Calculated properties

diffusion of the Al interstitial or interstitialcy along the Σ7 (321)[-111] symmetric tilt grain boundary in diamond-cubic Si, charge +1
functional: DD-PBE0
remark: not checked against measurements; no finite-size charge correction; not relaxed in its magnetic state
migration barrier in the easiest direction minus the bulk's: -0.48 eV

diffusion of the Si self-interstitial along the metastable form of the coincidence interface of Si-terminated NiSi2(111) with N-terminated TiN(111), 7:12 surface unit cells, twist angle 10.9°, in-plane strain in TiN of -2.8% and -2.8%
functional: RPBE
remark: the same calculation in r2SCAN missed its lab check; an idealized interface; a path might leave an antisite behind; the defect's lowest form includes an antisite, and might come apart; the clean interface may be only metastable
migration barrier in the easiest direction minus the bulk's: 0.40 eV
migration barrier in the easiest direction minus the bulk's, plus the segregation energy: -3.11 eV

diffusion of the Al vacancy along the coincidence interface of RuAl(110) with Ti(0001), matched at 10:18 surface cells, rotated by 5.3°, Ti strained by -2.2% and -4.2%
functional: PBEsol
remark: the same calculation in r2SCAN missed its lab check; an idealized interface; metastable, as the host can rebuild around the defect; not relaxed in its magnetic state
migration barrier in the easiest direction minus the bulk's: -0.01 eV
migration barrier in the easiest direction minus the bulk's, plus the segregation energy: -0.86 eV

diffusion of the Al vacancy along the coincidence interface of RuAl(110) with Si-terminated 3C-SiC(111), 13:20 surface unit cells, twist angle 16.1°, in-plane strain in SiC of 0.8% and -1.3%
functional: r2SCAN
remark: this method missed its lab check; an idealized interface; not relaxed in its magnetic state
migration barrier in the easiest direction minus the bulk's: 0.18 eV
migration barrier in the easiest direction minus the bulk's, plus the segregation energy: -1.25 eV

in-plane Al-vacancy migration at the Σ3(111)[1-10] symmetric tilt GB in RuAl (CsCl type)
functional: r2SCAN
remark: not checked against measurements; not relaxed in its magnetic state
migration barrier in the easiest direction minus the bulk's: -0.55 eV
migration barrier in the easiest direction minus the bulk's, plus the segregation energy: -1.66 eV

diffusion of the Si self-interstitial along the coincidence interface of Si-terminated CoSi2(111) with Ti(0001), commensurate 7:12 supercell, rotated 10.9°, with Ti strained -2.2%/-2.2%
functional: r2SCAN
remark: this method missed its lab check; an idealized interface; may depend on the cell's width; metastable, as the host can rebuild around the defect; the host has moments that may be an artifact; the defect probably lies lower away from the interface; not relaxed in its magnetic state; the defect's lowest form includes an antisite, and might come apart; the interface was relaxed in a higher electronic state
migration barrier in the easiest direction minus the bulk's: -1.68 eV
migration barrier in the easiest direction minus the bulk's, plus the segregation energy: -3.02 eV

diffusion of the Al self-interstitial along the Σ7 (321)[-111] symmetric tilt grain boundary in CsCl-type NiAl
functional: r2SCAN
remark: not checked against measurements; a path might leave an antisite behind; may depend on the cell's width; the defect's lowest form includes an antisite, and might come apart
migration barrier in the easiest direction minus the bulk's: 0.63 eV
migration barrier in the easiest direction minus the bulk's, plus the segregation energy: -3.41 eV

diffusion of the Al vacancy along the coincidence interface of RuAl(110) with Ti-terminated TiN(111), 13:21 surface unit cells, twist angle 11.3°, in-plane strain in TiN of 1.7% and -1.2%
functional: r2SCAN
remark: this method missed its lab check; an idealized interface; not relaxed in its magnetic state
migration barrier in the easiest direction minus the bulk's: 0.08 eV
migration barrier in the easiest direction minus the bulk's, plus the segregation energy: -0.83 eV

diffusion of the Si self-interstitial along the Σ11 (113)[1-10] symmetric tilt grain boundary in fluorite NiSi2
functional: r2SCAN
remark: not checked against measurements; the defect's lowest form includes an antisite, and might come apart
migration barrier in the easiest direction minus the bulk's: 0.07 eV
migration barrier in the easiest direction minus the bulk's, plus the segregation energy: -3.40 eV